DFT results

## near-interface H interstitial in the o-HfO₂(100)/a-Al₂O₃ stack, 0.2 Å deep in the amorphous Al₂O₃ measured from interface #1, number of bonds: 1 to O for charge +1 e, 2 to Al for charge -1 e
DFT-HSE06 results
remark: one site in one model; its depth differs with its charge; this method missed its lab check
CTL (+1/-1) relative to the o-HfO₂ VBM: 4.02 eV
(+1/-1) transition level below the conduction band minimum of orthorhombic HfO₂: 2.01 eV
+1/-1 trap level above the valence band edge of amorphous Al₂O₃: 3.68 eV
trap depth below the conduction band of amorphous Al₂O₃, +1/-1 transition: 1.76 eV